DFT results

Q: What does optB86b-vdW give for the (010) surface of alpha-SnS (Pnma) (8.0 Å film) (remark: doubtful: it includes the strain energy of another functional's geometry)?
A: The γ_surf is 0.56 J/m2.

Q: What does rigid-ion Morse (force field) give for the (001) surface of theta-Al2O3 (C2/m) (22.0 Å film)?
A: The γ_surf is 2.47 J/m2.
Experimentally, Al2O3 (phase not stated) has a mean surface energy of 0.905 J/m² (face).